First-principles data

Compound	Space group	Case	Method	Result
TiCrBe2	P4/mmm, tetragonal	-	r2SCAN	shear modulus 72 GPa; modulus of elasticity in tension 178 GPa
K3P7S19	P21	-	r2SCAN+rVV10	volume 24.1 Å3/atom
YCo	Pm-3m, cubic	spin-paired calculation	r2SCAN	volume 18.4 Å3/atom
Ca2Fe3O7	P-1	-	r2SCAN	formation energy from the elements -2.15 eV atom⁻¹
ScBe2CN	C2/m, monoclinic	-	r2SCAN	volume 8.7 Å3/atom
LiHoF4	P4/nbm	-	r2SCAN+rVV10	shear modulus 27 GPa; modulus of elasticity in tension 73 GPa
LuWN3	Pna21	-	r2SCAN+rVV10	net magnetization 0.00 μB/atom
Cs2NaBiI6	I4/m, tetragonal	-	HSE06	theoretical direct band gap 3.33 eV